Task: estimate the DFT (r2SCAN) result for the (100) surface of RhAg2Zn5 (I4/mmm) (7.8 Å film).
Answer: work function 4.39 eV

Experimentally, Zr5Al3 (phase not stated) has a work function of 3 eV (1550 K, approximate).
Task: estimate the DFT (r2SCAN) result for the Zr5Al3(101) surface (I4/mcm) (thickness t = 9.6 Å).
Answer: work function 3.75 eV

Q: What does GAM give for the Pd7Cu4Ga(10-10) surface (P-3m1) (thickness t = 7.3 Å)?
A: The work function is 4.70 eV.

Task: estimate the optPBE-vdW result for the SrCuIn3(100) surface (I4mm) (thickness t = 4.5 Å).
Answer: work function 3.77 eV

Q: What does DFT-PBEsol give for the La2CuSi2(010) surface (C2/m) (thickness t = 4.2 Å)?
A: The work function is 2.66 eV.

Task: estimate the hybrid DFT (HSE06) result for the LiNi2Si(110) surface (Fm-3m) (thickness t = 5.8 Å).
Answer: work function 3.84 eV

Task: estimate the SG4 result for a thin film exposing the (110) face of MgIr8 (~12 Å slab cut parallel to {100} of the cubic parent structure, with Pt occupying the outermost Ir sites).
Answer: work function 5.26 eV

Task: estimate the DFT (r2SCAN) result for a thin film exposing the (001) face of Ti2Rh3 (approximately 8 Å thick).
Answer: work function 4.34 eV

Q: What does TM give for the YbPtGe(001) surface (Pnma) (thickness t = 14.9 Å)?
A: The work function is 2.98 eV.

Task: estimate the hybrid DFT (HSE06) result for the LaCuCoP2(100) surface (I-4m2) (thickness t = 7.9 Å).
Answer: work function 3.86 eV

Task: estimate the hybrid DFT (HSE06) result for the BaAu2AgGa(100) surface (I-4m2) (thickness t = 8.9 Å).
Answer: work function 3.40 eV

Q: What does DFT (LDA) give for the Nb2W(001) surface (I4/mmm) (thickness t = 9.7 Å)?
A: The work function is 3.44 eV.

Task: estimate the BEEF-vdW result for the RuPtAl4(11-20) surface (R-3m) (thickness t = 8.3 Å).
Answer: work function 4.67 eV

Q: What does DFT (r2SCAN) give for a (100) film of FeIr2Rh (about 8 Å thick ({110} on the underlying tetragonal axes), with Cr for the outermost Fe) (remark: doubtful)?
A: The work function is 5.02 eV.

Task: estimate the hybrid DFT (HSE06) result for the WMnNi2(100) surface (I4/mmm) (thickness t = 7.1 Å) (remark: doubtful).
Answer: work function 4.29 eV

Q: What does hybrid DFT (HSE06) give for the Ba3Ge4(010) surface (Immm) (thickness t = 12.4 Å)?
A: The work function is 3.25 eV.

Q: What does hybrid DFT (HSE06) give for the Ti2WAl(110) surface (P4/mmm) (thickness t = 4.6 Å)?
A: The work function is 4.44 eV.

Q: What does DFT (r2SCAN) give for the (001) surface of U2RuC2 (I4/mmm) (6.2 Å film)?
A: The work function is 3.36 eV.

Q: What does r2SCAN+D3(BJ) give for the BaIrAs2(001) surface (Cmcm) (thickness t = 6.8 Å)?
A: The work function is 3.27 eV.

Q: What does vdW-DF3-opt2 give for the Sr3AuIn3Ge2(10-10) surface (P-62m) (thickness t = 6.5 Å)?
A: The work function is 3.31 eV.

Q: What does DFT-PBEsol give for a thin film exposing the (10-10) face of MgAl2B6 (~14 Å slab cut parallel to the {11-20} planes of the hexagonal parent structure) (remark: doubtful)?
A: The work function is 5.09 eV.

Q: What does DFT-PBEsol give for the BaNi2Ga2(100) surface (I4/mmm) (thickness t = 10.4 Å)?
A: The work function is 3.34 eV.

Q: What does DFT (r2SCAN) give for the La2Cu3Al(10-10) surface (P63/mmc) (thickness t = 14.4 Å)?
A: The work function is 2.26 eV.

Task: estimate the DFT-PBEsol result for the (010) surface of Fe3CoNi6 (P21/m) (6.0 Å film).
Answer: work function 5.11 eV

Q: What does DFT-PBEsol give for the YNi4Sb2(100) surface (P42/mnm) (thickness t = 7.4 Å)?
A: The work function is 4.50 eV.

Q: What does DFT (r2SCAN) give for the Cs4PtO4(010) surface (C2/m) (thickness t = 13.2 Å)?
A: The work function is 3.31 eV.

Q: What does DFT (r2SCAN) give for the (001) surface of YPd2Ga (Pnma) (8.3 Å film)?
A: The work function is 3.74 eV.

Q: What does DFT (r2SCAN) give for a (100) film of RuCoNiAl (about 7 Å thick, with Ir for the outermost Al) (remark: doubtful)?
A: The work function is 4.91 eV.

Task: estimate the TASK result for the (110) surface of MgAuIn (F-43m) (9.1 Å film).
Answer: work function 3.77 eV

Q: What does WC give for the Hf3Si(100) surface (I4/mmm) (thickness t = 8.2 Å)?
A: The work function is 3.95 eV.

Task: estimate the DFT-PBEsol result for the Ti4AlGeN2(11-20) surface (P-6m2) (thickness t = 7.4 Å).
Answer: work function 3.49 eV

Task: estimate the DFT (r2SCAN) result for the TaRu2In(110) surface (Fm-3m) (thickness t = 8.9 Å).
Answer: work function 4.48 eV